When the reaction PH3 → PH2* + H* on unpassivated, adsorbate-free p(2x2) Si(100) with asymmetric surface dimers (1.18 nm² surface unit cell, gas-phase pressure of 10 Pa) is calculated with transition-state theory on optB88-vdW//r2SCAN+rVV10 (remark: r2SCAN+rVV10 missed its lab check on sticking probabilities; a by-product's leaving isn't counted; a lower path may exist; the product can fall back, so it assumes a further step that takes 1 s), the log₁₀ of the net reaction rate per surface site (s⁻¹) at 150 °C, side reactions ignored is 4.6, the log₁₀ of the net reaction rate per surface site (s⁻¹) at 250 °C, side reactions ignored is 4.6, the log₁₀ of the net reaction rate per surface site (s⁻¹) at 350 °C, side reactions ignored is 3.6 and the log₁₀ of the net reaction rate per surface site (s⁻¹) at 450 °C, side reactions ignored is 1.6. When an O atom (bonded to 2 In and 2 Ga; 2.62 Å from the defect) at an O vacancy holding one H (charge -1; as H on metal; the missing O was bonded to 2 In and 2 Ga; nearest metals Ga at 1.8 Å, Ga at 2.3 Å, In at 2.5 Å, Zn at 3.4 Å and In at 3.5 Å) in amorphous InGaZnO4 cooled from the melt at 270 K/ps is calculated with DFT (r2SCAN) (remark: not checked against measurements; a learned potential made the glass; the structure isn't a minimum in HSE06; it may ionize in a larger cell; metals trap two of the electrons, and in HSE06 such forms are almost never as stable as charge +1; includes a lasting rearrangement of the glass; without the cell's charged background, about 0.2 eV higher per unit of positive charge; with the core hole its sign may differ), the O 1s binding energy shift without final-state effects, relative to the O average in the defect-free film is 0.50 eV and the initial-state contribution to the O 1s binding energy shift, referenced to the same atom with no defect present is 0.21 eV. We ran DFT (r2SCAN) on interstitial F in a stack of monoclinic HfO2(010) between TiN(001) electrodes (2.0 Å from the electrode's outer plane at interface 1, 9.4×10¹³ per cm²) (remark: one site in one model; the defect moves or rebonds away from this site; includes another atom's leaving its site; includes a wider rearrangement of the stack; not checked against measurements) and found that its formation energy at the Fermi energy of the electrode, using the F2 molecule as the chemical potential reference is -5.52 eV. We ran DFT (PBEsol) on ZrNiGa [P-62m, hexagonal] (remark: not checked against measurements; the lattice has imaginary phonons at 295 K in one or more functionals) and found that its areal ballistic conductance for transport normal to the (0001) plane is 0.577 ×10¹⁵ S/m², its areal ballistic conductance for transport normal to the (10-10) plane is 0.106 ×10¹⁵ S/m², its areal ballistic conductance for transport normal to the (11-20) plane is 0.107 ×10¹⁵ S/m², its areal ballistic conductance for transport normal to the (10-11) plane is 0.499 ×10¹⁵ S/m² and its ⟨G/A⟩ in the ballistic limit, averaged over all plane normals is 0.308 ×10¹⁵ S/m².